According to DFT-PBEsol, NaBiS2 (P4/mmm) (remark: doubtful: it includes the strain energy of another functional's geometry) has a total energy with respect to the Fdd2-ordered phase of 68.28 meV per atom.